DFT results

| Formula | Space group | System | Method | Remark | Result |
|---|---|---|---|---|---|
| Ga3AlAs4 | P3m1 | neutral arsenic monovacancy (V_As) (site 4 of 4), 32-atom cell, from the pure elements | SevenNet-l3i5 (machine-learned potential) | - | formation energy 2.55 eV |
| In3Al2P3As2 | Cm | - | PET-OMat-S (machine-learned potential) | - | lowest optical phonon at the zone centre (negative if imaginary) 49.56 cm⁻¹ |
| HfZrSi2O8 | I-4m2 | - | LDA | - | calculated widest gap near the Fermi level 4.731 eV; calculated gap between filled and empty levels 4.731 eV |
| Be5ZnO6 | Cm | - | PBE | - | lattice constant a 14.79 Å; lattice constant b 2.780 Å; lattice constant c 4.564 Å; density 3.653 g/cm³; mean distance to the nearest neighbour 1.673 Å; mean distance from Zn to its 4 nearest neighbours 1.931 Å |
| EuSnN2(11-20) surface | P3m1 | 3.8 Å film | PBE | doubtful | density of states within about 0.2 eV of the Fermi level 1.147 states/eV per atom; spin polarisation near the Fermi level 77.16 % |
| PtCoAl(100) surface | I4mm | 4.1 Å film | PBEsol | - | magnetic moment 0.63 μB per atom |
| theta-aluminum(III) oxide(100) surface | - | 11.6 Å film | HSE06@PBE | - | ionization energy 8.31 eV |
| YCo3NiB | P6/mmm | - | TPSS | - | density of states within about 0.4 eV of the Fermi level 1.084 states/eV per atom |